{"formula": "gas-phase reaction BH3(NHMe2) → BH3 + HNMe2", "xc": "CCSD(T)//PBE0-D3(BJ)", "bond dissociation enthalpy at 298 K [kJ/mol]": 151.8}
{"formula": "the gas-phase reaction GeH3(SiMe3) → GeH3 + SiMe3", "xc": "CCSD(T)//PBE0-D3(BJ)", "bond dissociation enthalpy at 298 K [kJ/mol]": 318.0}
{"formula": "gas-phase reaction Ge(SiMe3)Cl3 → GeCl3 + SiMe3", "xc": "CCSD(T)//PBE0-D3(BJ)", "bond dissociation enthalpy at 298 K [kJ/mol]": 336.9}
{"formula": "gas-phase reaction MoCl2(NH2)3 → MoCl2(NH2)2 + NH2", "xc": "ωB97M-V//PBE0-D3(BJ)", "remark": "not checked against measurements", "bond dissociation enthalpy at 298 K [kJ/mol]": 259.7, "Gibbs energy of reaction at 298 K and 1 bar [kJ/mol]": 203, "Gibbs energy of reaction at 500 K and 1 bar [kJ/mol]": 166, "Gibbs energy of reaction at 700 K and 1 bar [kJ/mol]": 129}
{"formula": "the gas-phase reaction Sc(iPr)Cl2 → ScCl2 + iPr", "xc": "PBE0-D3(BJ)", "remark": "not checked against measurements", "bond dissociation enthalpy at 298 K [kJ/mol]": 250.9, "reaction entropy at 298 K and 1 bar [J/(mol K)]": 171}
{"formula": "the gas-phase reaction Hf(NMe2)2(OH)2 → Hf(NMe2)2(OH) + OH", "xc": "r2SCAN-D4//PBE0-D3(BJ)", "remark": "not checked against measurements", "bond dissociation enthalpy at 298 K [kJ/mol]": 529.5}
{"formula": "gas-phase reaction InH3(C2H4) → InH3 + C2H4", "xc": "CCSD(T)//PBE0-D3(BJ)", "bond dissociation enthalpy at 298 K [kJ/mol]": 32.2}
{"formula": "gas-phase reaction BH(NMe2)2 → BH(NMe2) + NMe2", "xc": "ωB97M(2)//PBE0-D3(BJ)", "remark": "not checked against measurements", "bond dissociation enthalpy at 298 K [kJ/mol]": 474.5}
{"formula": "gas-phase reaction TaEtCl4 → TaEtCl3 + Cl", "xc": "ωB97M(2)//PBE0-D3(BJ)", "bond dissociation enthalpy at 298 K [kJ/mol]": 377.1}
{"formula": "gas-phase reaction Co(acac)2 → Co(acac) + acac", "case": "acac: acetylacetonato", "xc": "r2SCAN-D4//PBE0-D3(BJ)", "remark": "not checked against measurements", "bond dissociation enthalpy at 298 K [kJ/mol]": 434.2}
{"formula": "gas-phase reaction BCl(OH)2 → BCl(OH) + OH", "xc": "PBE0-D3(BJ)", "remark": "not checked against measurements", "bond dissociation enthalpy at 298 K [kJ/mol]": 597.8, "reaction entropy at 298 K and 1 bar [J/(mol K)]": 169}
{"formula": "gas-phase reaction HfCl3(hmds) → HfCl3 + hmds", "case": "hmds: bis(trimethylsilyl)amido", "xc": "ωB97M-V//PBE0-D3(BJ)", "remark": "not checked against measurements", "bond dissociation enthalpy at 298 K [kJ/mol]": 479.7, "Gibbs energy of reaction at 298 K and 1 bar [kJ/mol]": 416, "Gibbs energy of reaction at 500 K and 1 bar [kJ/mol]": 372, "Gibbs energy of reaction at 700 K and 1 bar [kJ/mol]": 329}
{"formula": "gas-phase reaction TiCl3(hfac) → TiCl3 + hfac", "case": "hfac: hexafluoroacetylacetonato", "xc": "ωB97M-V//PBE0-D3(BJ)", "remark": "not checked against measurements; unsure, as CCSD(T) disagrees", "bond dissociation enthalpy at 298 K [kJ/mol]": 338.5, "Gibbs energy of reaction at 298 K and 1 bar [kJ/mol]": 275, "Gibbs energy of reaction at 500 K and 1 bar [kJ/mol]": 230, "Gibbs energy of reaction at 700 K and 1 bar [kJ/mol]": 186}
{"formula": "gas-phase reaction ScPhCl2 → ScCl2 + Ph", "xc": "ωB97M-V//PBE0-D3(BJ)", "remark": "not checked against measurements", "bond dissociation enthalpy at 298 K [kJ/mol]": 328.1, "Gibbs energy of reaction at 298 K and 1 bar [kJ/mol]": 282, "Gibbs energy of reaction at 500 K and 1 bar [kJ/mol]": 248, "Gibbs energy of reaction at 700 K and 1 bar [kJ/mol]": 214}
{"formula": "gas-phase reaction WF5(NMe2) → WF5 + NMe2", "xc": "r2SCAN-D4//PBE0-D3(BJ)", "remark": "not checked against measurements", "bond dissociation enthalpy at 298 K [kJ/mol]": 315.4}
{"formula": "gas-phase reaction InMe2(NCO) → InMe2 + NCO", "xc": "ωB97M(2)//PBE0-D3(BJ)", "remark": "not checked against measurements", "bond dissociation enthalpy at 298 K [kJ/mol]": 412.1}